Simulation summary

## Y$_2$Pt$_2$BiSb in R3m, substitutional Te on the Sb site, 1 in 4
AM05 results
theoretical electronic gap between occupied and empty levels: 0.000 eV

## fcc Ti, (110) facet, 22.9 Å film
optB88-vdW results
remark: doubtful: it includes the strain energy of another functional's geometry
surface energy per unit area: 2.0 J/m^2
measured: Ti (phase not stated): mean surface energy 1.69 J/m² (solid-vapor, at the melting point)

## ZrTiS$_4$ in P$\bar{3}$m1
r2SCAN0 results
theoretical width of the largest electronic gap close to E$_F$: 1.657 eV
theoretical electronic gap between occupied and empty levels: 1.657 eV

## InGaAlAs$_3$ in Imm2, (010) facet, 8.2 Å film
r2SCAN results
electron affinity (EA): 3.9 eV

## Ni2Ag3, (100) film, about 8 Å thick, with Au for the outermost Ag
PBEsol results
remark: doubtful
D(E) averaged from about 0.2 eV below to about 0.2 eV above E$_F$: 0.956 states/eV per atom
near-E$_F$ spin polarization: -50.04 %

## TiGeO4 in Cmmm, (010) surface, 16.1 Å film
r2SCAN results
theoretical minimum direct band gap: 1.506 eV

## SnGeSi$_6$O$_{16}$ in C2, neutral O vacancy (site 3 of 8), 24-atom cell
mBJ results
theoretical width of the largest electronic gap close to E$_F$: 6.211 eV
theoretical electronic gap between occupied and empty levels: 6.211 eV

## W$_3$MoRu$_2$ in Amm2
r2SCAN results
remark: doubtful: the cell and its end members may not have kept one structure
energy of mixing ΔE$_{mix}$ (reference states: WMo and WRu, both in space group Amm2): 141.9 meV atom⁻¹

## YGaPb in P$\bar{6}$2m, (10$\bar{1}$0) facet, 19.9 Å film
PBEsol results
E$_{vac}$ − E$_F$: 3.5 eV

## Sr2CN2Cl2 in C2/m, (010) surface, 6.3 Å film
PBEsol results
electron affinity (EA): 1.5 eV

## tolbachite (CuCl$_2$) in C2/m, ultrathin sheet, 3 layers
r2SCAN+D3(BJ) results
theoretical E$_{gap}$: 0.7 eV

## AlIn$_3$N$_4$ in P$\bar{4}$3m
PBEsol results
theoretical E$_{gap}$: 0.5 eV